orthorhombic NbTi3N4 in Cmmm | MACE-MPA-0 (machine-learned potential) | Voigt–Reuss–Hill shear modulus: 141.9 GPa | aggregate Young's modulus Y (VRH): 360.7 GPa | νH: 0.271 | longitudinal sound velocity vl (polycrystalline): 8.566 km/s | transverse sound velocity vt of the polycrystalline aggregate: 4.801 km/s | θD^el: 741.8 K
wurtzite cadmium(II) oxide | DFT-PBEsol | Voigt–Reuss–Hill shear modulus: 16.27 GPa | aggregate Young's modulus Y (VRH): 46.35 GPa | elastic stiffness coefficient c11: 137.1 GPa | elastic stiffness coefficient c12: 105.1 GPa | elastic stiffness coefficient c13: 90.71 GPa | elastic stiffness coefficient c33: 103.7 GPa
trigonal IrCuAl3 in P3m1 | PET-OMat-S (machine-learned potential) | Voigt–Reuss–Hill shear modulus: 73.71 GPa | aggregate Young's modulus Y (VRH): 186.4 GPa | elastic stiffness coefficient c11: 225.6 GPa | elastic stiffness coefficient c12: 93.37 GPa | elastic stiffness coefficient c13: 66.54 GPa | elastic stiffness coefficient c33: 284.7 GPa
ScInN2 in R3m | MACE-MPA-0+D3(BJ) (machine-learned potential) | Voigt–Reuss–Hill shear modulus: 42.82 GPa | aggregate Young's modulus Y (VRH): 115.6 GPa | elastic stiffness coefficient c11: 209.1 GPa | elastic stiffness coefficient c12: 106.7 GPa | elastic stiffness coefficient c13: 84.45 GPa | elastic stiffness coefficient c33: 191.2 GPa
ZrSiO4 in I41/amd, at 20 GPa | DFT-PBEsol | Voigt–Reuss–Hill shear modulus: 111.3 GPa | aggregate Young's modulus Y (VRH): 298.1 GPa | elastic stiffness coefficient c11: 562.7 GPa | elastic stiffness coefficient c12: 132.2 GPa | elastic stiffness coefficient c13: 210.1 GPa; vs expt.: ZrSiO4 (zircon, I41/amd) at ambient pressure: shear modulus 108.92 GPa (single crystal, 298 K, Hill average from single-crystal elastic constants, ultrasonic pulse), Young's modulus 195 GPa (298 K), C11 424.4 GPa, C12 70.3 GPa (single crystal, set iii of three), C13 150.2 GPa
antiperovskite Sc3InC | DFT-PBEsol | Voigt–Reuss–Hill shear modulus: 87.77 GPa | aggregate Young's modulus Y (VRH): 206.2 GPa | elastic stiffness coefficient c11: 230.7 GPa | elastic stiffness coefficient c12: 42.94 GPa | elastic stiffness coefficient c44: 83.91 GPa | νH: 0.174
rhombohedral ordered AlP0.25Sb0.75 in R3m | DFT-PBEsol | Voigt–Reuss–Hill shear modulus: 30.97 GPa | aggregate Young's modulus Y (VRH): 79.02 GPa | elastic stiffness coefficient c11: 103.9 GPa | elastic stiffness coefficient c12: 36.92 GPa | elastic stiffness coefficient c13: 32.75 GPa
hexagonal TaNb2CN2 in P-6m2 | SevenNet-l3i5 (machine-learned potential) | Voigt–Reuss–Hill shear modulus: 151.8 GPa | aggregate Young's modulus Y (VRH): 394.3 GPa | elastic stiffness coefficient c11: 503.0 GPa | elastic stiffness coefficient c12: 217.3 GPa | elastic stiffness coefficient c13: 208.9 GPa | elastic stiffness coefficient c33: 682.8 GPa